RhAg8Ge8Si7P24 in No. 8 was studied in r2SCAN meta-GGA, where its formation energy equals -0.09 eV/atom.

Within HSE06 hybrid DFT, lead zinc oxide (Pb2ZnO5) in No. 63 is found to have a formation energy of -0.89 eV/atom.